Q: What does DFT-PBEsol give for Al2CuNiPt2Ti2 in P-4m2, No. 115 (pressure: 5 GPa)?
A: The computed band gap is 0.00 eV.

Q: What does DFT (LDA) give for W2TiB2 in P4/mbm?
A: The computed band gap is 0.00 eV.

Task: estimate the r2SCAN+rVV10 result for VTa2NbC4 in P4/mmm.
Answer: D(E) averaged from about 0.2 eV below to about 0.2 eV above E_F 0.428 states/eV per atom

Q: What does DFT-PBEsol give for Sn3Ge2Pb7 in Cm, No. 8?
A: The D(E) averaged from about 0.4 eV below to about 0.4 eV above E_F is 0.246 states/eV per atom, the VRH shear modulus G is 13.31 GPa, the isotropic Young's modulus in the Voigt–Reuss–Hill (VRH) scheme is 35.50 GPa, the Poisson's ratio ν_H in the Hill approximation is 0.334, the polycrystalline P-wave velocity is 2.681 km/s and the transverse sound velocity v_t of the polycrystalline aggregate is 1.339 km/s.